- Ti6SeO5 (P-62m), -2% biaxial strain in the (10-10) plane: GFN1-xTB (tight binding) lowest optical phonon at the zone centre (negative if imaginary) 46.51 cm⁻¹
- CuPd<sub>2</sub>In<sub>3</sub> (P4/mmm): PET-MAD-S 1.6 (machine-learned potential) bulk modulus 106 GPa
- HgZn3Se2Te2 (R3m): HSE06 formation energy -0.58 eV/atom
- CaSnF<sub>6</sub> (Fm-3m): r2SCAN calculated band gap 6.67 eV
- MgPt<sub>2</sub>Si<sub>2</sub> (C2/m): PET-OMAD-S (machine-learned potential) bulk modulus 136 GPa
- MgZnO2 (Cmmm), +0.5% biaxial strain in the (001) plane: HSE06+BSE refractive index at 589 nm with excitons 1.928
- Fe<sub>2</sub>Ga<sub>2</sub>S<sub>5</sub> (P-3m1), +1.2% uniaxial strain along [11-20]: LDA (remark: not the ground state) density of states within about 0.2 eV of the Fermi level 0.926 states/eV per atom, spin polarisation near the Fermi level -65.91 %, largest spin moment on one atom 3.094 μB
- Zr<sub>2</sub>CS MAX phase: AM05 density of states within about 0.2 eV of the Fermi level 0.216 states/eV per atom
- BaSr2CaSe2S2 (P2/m): PBEsol volume 28.6 Å³/atom
- SnInSeS (R3m): r2SCAN formation energy -0.37 eV/atom
- GeSi<sub>3</sub>C<sub>3</sub>Sn (Cm), +0.5% biaxial strain in the (010) plane: PBEsol on HSE06 bands+SOC electron mobility at 300 K (mean over directions) 1946 cm²/(V s), electron mobility at 300 K (in the strained plane, on average) 2064 cm²/(V s), electron mobility at 300 K (normal to the strained plane) 1711 cm²/(V s), hole mobility at 300 K (mean over directions) 566.4 cm²/(V s), hole mobility at 300 K (in the strained plane, on average) 824.3 cm²/(V s)
- ordered Ga<sub>0.5</sub>Al<sub>0.5</sub>N (Pmmn), -3% biaxial strain in the (100) plane, other dimensions held: MN12-SX calculated smallest direct gap 4.457 eV